Computed values

Q: What does PBEsol give for Zr$_{3}$RuRh$_{2}$ in P$\bar{3}$m1?
A: The D(E) averaged from about 0.2 eV below to about 0.2 eV above E$_{F}$ is 0.868 states/eV per atom.

Q: What does HSE06 give for a Cd atom occupying an Al lattice site (site 2 of 3) in ordered Ga$_{0.625}$Al$_{0.375}$As$_{0.125}$Sb$_{0.875}$ in Pmm2 (substituted fraction x = 1/6) (remark: doubtful: it includes the strain energy of another functional's geometry)?
A: The energy of substitution is 1.15 eV.

Q: What does PET-OMat-S (machine-learned potential) give for LaGa$_{2}$Si$_{2}$ in P$\bar{3}$m1?
A: The volume per atom is 22.1 Å³/atom.

Task: estimate the HSE06 result for a neutral O interstitial defect in Cd$_{5}$ZnS$_{2}$Te$_{4}$ in P1 (supercell size: 24 atoms).
Answer: computed largest eigenvalue gap in the neighborhood of the Fermi level 1.492 eV and computed energy separation between the highest filled and lowest empty states 1.492 eV

Task: estimate the HISS+SOC result for the (10$\bar{1}$0) AuIn surface in P6$_{3}$/mmc (t$_{film}$ = 3.7 Å) (remark: doubtful).
Answer: D(E) averaged from about 0.2 eV below to about 0.2 eV above E$_{F}$ 0.392 states/eV per atom

Task: estimate the HSE06 result for Mn$_{2}$Co$_{3}$Ge in P$\bar{3}$m1.
Answer: computed bandgap 0.00 eV

Q: What does rev-vdW-DF2 give for the (11-20) surface of GaB3N3P in P3m1 (7.2 Å film)?
A: The conduction band minimum below the vacuum level is 4.10 eV.

Q: What does HSE06 give for the (100) V$_{2}$O$_{3}$ surface in C2/m (t$_{film}$ = 14.9 Å)?
A: The D(E) averaged from about 0.2 eV below to about 0.2 eV above E$_{F}$ is 0.207 states/eV per atom.